formula & symmetry & method & atomic volume [A^3/atom] \\
\hline
Ba2Pd4PBi3 & P4mm & PET-OMat-S (machine-learned potential) & 26.3 \\